According to rVV10, orthorhombic Sn<sub>2</sub>Pt<sub>3</sub>CoU<sub>4</sub> (#38) (remark: doubtful: the cell and its end members may not have kept one structure) has an alloy formation enthalpy from the P4/mbm parent compounds U<sub>2</sub>Co<sub>2</sub>Sn and U<sub>2</sub>Pt<sub>2</sub>Sn of 9.082 meV/atom.